DFT results

r2SCAN, with independent particles predicts that Mn5SiB2 (I4/mcm, tetragonal) has a thin-film extinction coefficient (k) at λ = 248 nm of 2.19 and an index of refraction of the film at 248 nm of 2.12.
r2SCAN, with independent particles predicts that SrCdBi2 (I4/mmm, tetragonal) has a thin-film extinction coefficient (k) at λ = 248 nm of 2.57 and an index of refraction of the film at 248 nm of 1.20.
r2SCAN+rVV10, with independent particles gives RhAuBi4 (C2/m, monoclinic) a thin-film extinction coefficient (k) at λ = 248 nm of 2.58 and an index of refraction of the film at 248 nm of 1.23.
r2SCAN with the gap of HSE06, with independent particles gives In6ReO12 (R-3) a thin-film extinction coefficient (k) at λ = 248 nm of 1.15 and an index of refraction of the film at 248 nm of 2.05.
r2SCAN+rVV10 with the gap of HSE06, with independent particles gives Sn3Te2Se (Pnma) a thin-film extinction coefficient (k) at λ = 248 nm of 2.73 and an index of refraction of the film at 248 nm of 1.49.
r2SCAN+U with the gap of HSE06, with independent particles gives Ti3V2O9 (C2/c, monoclinic) a thin-film extinction coefficient (k) at λ = 248 nm of 0.65 and an index of refraction of the film at 248 nm of 3.14.
r2SCAN with the gap of HSE06, with independent particles predicts that SrV2O5 (Pmmn, orthorhombic) has a thin-film extinction coefficient (k) at λ = 248 nm of 0.26 and an index of refraction of the film at 248 nm of 1.92.
r2SCAN, with independent particles predicts that La5B2O2N4 (C2/m, monoclinic) has a thin-film extinction coefficient (k) at λ = 248 nm of 0.93 and an index of refraction of the film at 248 nm of 2.44.